Q: What does PBEsol give for ordered Mg0.5Hg0.5O [No. 166]?
A: The single-crystal elastic constant C44 is 5.23 GPa and the Poisson's ratio ν_H in the Hill approximation is 0.370.